{"compound": "CsZnI₃", "space_group": "Cmc2₁", "system": "at 1.5 GPa", "method": "r2SCAN+D3(BJ)-ATM", "average high-frequency dielectric constant": 3.805, "long-wavelength refractive index n∞ averaged over polarisation directions": 1.951}
{"compound": "Y₂C₃N₆", "space_group": "C2/m", "system": "-4.5% biaxial strain in the (001) plane", "method": "PET-OMAD-S (machine-learned potential)", "cell volume per atom [A^3/atom]": 11.6}
{"compound": "W₄Cu", "space_group": "I4/mmm", "method": "EAM (force field)", "remark": "doubtful: it relaxed to a cell whose proportions differ from the given one's by over 8%", "GH [GPa]": 128.6, "Hill-averaged Young's modulus [GPa]": 331.6, "elastic tensor component C11 [GPa]": 443.6, "elastic tensor component C12 [GPa]": 185.4, "elastic tensor component C13 [GPa]": 183.2, "elastic tensor component C33 [GPa]": 377.0}
{"compound": "Sr₂NiSi₃", "space_group": "Pmm2", "method": "DFT-HSE06", "lowest zone-center optical phonon frequency (negative if imaginary) [cm⁻¹]": 98.63}